DFT (r2SCAN) predicts that an O atom (bonded to 2 In, 1 Ga and 1 Zn; 2.68 Å from the defect) at interstitial H (charge -1; as H on metal; nearest metals Ga at 1.8 Å, In at 2.1 Å, Zn at 2.6 Å, Zn at 2.7 Å and In at 3.0 Å) in amorphous oxide with a metal composition of In:Ga:Zn = 2:1:1 (remark: not checked against measurements; a learned potential made the glass; usually not the lowest form at this charge; without the cell's charged background, about 0.2 eV higher per unit of positive charge; with the core hole its sign may differ) has a ΔEB(O 1s, initial state) with respect to the pristine-film O average of 0.27 eV and a change in the atom's initial-state O 1s binding energy on introducing the defect of -0.15 eV.
HSE06-D3(BJ)//r2SCAN+rVV10 predicts that the etch step (*N)2(*NH)SiBr + HF(g) → (*N)2SiBrF···*NH2 (HF adding across the Si-N back bond (to *NH)) on β-Si3N4(0001) with 6.0 NH2 and 6.0 NH per nm² (1.50 nm² cell) (remark: not checked against measurements; other bonds change too; the product isn't quite the equation's) has an energy change on forming the product from the separated reactants of -0.79 eV.
RPBE predicts that CF adsorbed on Ir(111), with a quarter layer of O in fcc hollows (2×2) (coverage 0.98 per nm², intact) (remark: at best metastable, as a reacted form is lower in r2SCAN+rVV10; a bond of the surface opens) has a shortest C_ads–Ir_surf bond distance of 1.98 Å.
HISS predicts that interstitial H near the interface of amorphous SiO2 on amorphous InGaZnO4 (6.0 Å into the amorphous SiO2 from interface 2, bonded to 1 O at charge +1, bonded to 1 Si at charge -1) (remark: one site in one model; shallow levels aren't counted; its depth differs with its charge) has a charge state stable throughout the band gap of amorphous InGaZnO4 of 1 e.